{"formula": "C3H20Cl2N2O5Pt", "sg": "P-1", "case": "at 0.5 GPa", "xc": "GW (G0W0@r2SCAN)", "calculated Eg^dir [eV]": 4.738}